Calculated properties

Crystal; Symmetry; Case; Method; Result
rhombohedral Ir₃Ru₅B₄; R3m; -; r²SCAN; mean atomic volume 11 Å³/atom
hexagonal Ni₃Sc; P6₃/mmc; -; r²SCAN; calculated band gap 0.0 eV
cubic SnTa₃; Pm3̄n; (100) slab; r²SCAN; workfunction 4.0 eV
orthorhombic SnYI; Pmmn; -; r2SCAN+rVV10; formation energy per atom -0.9 eV per atom
UOsB4; Cmmm; -; r²SCAN; formation energy per atom -0.5 eV per atom
monoclinic U₂HgO₇; C2/m; gap: HSE06, wavelength: 589, thickness: 500; an independent-particle absorption spectrum with spin-orbit coupling (PBE, with HSE06's shift); V_d (with SOC) 8.8
cubic Ag; Fm3̄m; NSP calculation; r2SCAN+rVV10; formation energy per atom 0.0 eV per atom
scheelite-type TcCsO₄; -; Ba-on-Cs substitution; r2SCAN, against HSE06's band edges; "defect donor level below the conduction band edge 1.52 eV; deepest defect energy level (above the VBM or below the CBM, whichever is closer) 1.52 eV"